Task: estimate the r2SCAN+rVV10 result for Cs6CdTe4 (space group P63mc).
Answer: highest piezoelectric coupling k² for thickness-longitudinal vibration 15.1 %, maximum longitudinal piezoelectric constant e_33 0.38 C m⁻² and largest transverse piezoelectric stress coefficient e31,f of a film clamped in plane 0.53 C m⁻²

Q: What does r2SCAN give for rhombohedral radium carbonate (space group R3m)?
A: The highest piezoelectric coupling k² for thickness-longitudinal vibration is 11.8 %, the highest longitudinal piezoelectric charge constant is 25.0 pC/N, the maximum longitudinal piezoelectric constant e_33 is 0.51 C m⁻², the g_33,max is 364.4 mV m/N, the hydrostatic charge constant (d_h) is 15.9 pC/N and the largest shear component of the piezoelectric tensor d_ij is 23.7 pC/N.

Q: What does r2SCAN give for huntite-type yttrium gallium borate?
A: The highest piezoelectric coupling k² for thickness-longitudinal vibration is 2.4 %, the highest longitudinal piezoelectric charge constant is 7.5 pC/N, the maximum longitudinal piezoelectric constant e_33 is 0.94 C m⁻², the largest transverse piezoelectric stress coefficient e31,f of a film clamped in plane is 1.59 C m⁻², the g_33,max is 65.0 mV m/N and the maximum piezoelectric energy-harvesting FOM (e31,f)²/(ε_0ε_r) is 25.5 GPa.

Task: estimate the r2SCAN result for RbLiF2 (space group I-42d).
Answer: highest piezoelectric coupling k² for thickness-longitudinal vibration 8.6 %, highest longitudinal piezoelectric charge constant 26.7 pC/N, maximum longitudinal piezoelectric constant e_33 0.61 C m⁻², largest transverse piezoelectric stress coefficient e31,f of a film clamped in plane 1.12 C m⁻², g_33,max 299.9 mV m/N and maximum piezoelectric energy-harvesting FOM (e31,f)²/(ε_0ε_r) 15.1 GPa